First-principles data

alpha-Ta$_2$C in P$\bar{3}$m1, -1.2% biaxial strain in the (0001) plane | PBEsol | calculated band gap 0.00 eV [experimental value: unstrained Ta2C (P-3m1): band gap = 0 eV (a metal, no gap)]
Nb$_5$HfN$_6$ in C2/m, -0.75% uniaxial strain along [100] | SevenNet-0 (machine-learned potential) | energy relative to the unstrained cell 0.412 meV/atom | uniaxial stress, positive in tension -1.592 GPa
beta-H$_2$CdO$_2$, -2.4% biaxial strain in the (0001) plane | PBE+D3(BJ) | energy relative to the unstrained cell 5.715 meV/atom | mean in-plane stress, positive in tension -3.601 GPa
Cu$_2$AgPt in P2/m, +2% biaxial strain in the (001) plane | PBEsol | calculated band gap 0.00 eV
AlGa$_3$N$_4$ in Cm | PBEsol | electron effective mass 0.21 m_e
L12 AlNi$_3$ | PBE | magnetic moment 0.17 μB/atom [experimental value: saturation moment per atom = 0.0575 μB (L12)]
LiPSe2 in C2/m | PET-OMat-S (machine-learned potential) | lowest optical phonon at the zone centre (negative if imaginary) 58.33 cm⁻¹
hexagonal GeSb$_4$Te$_7$ in P$\bar{3}$m1, +2% biaxial strain in the (0001) plane | rev-vdW-DF2 (remark: doubtful: the gap is so narrow that the bands may be crossed or inverted) | calculated smallest direct gap 0.041 eV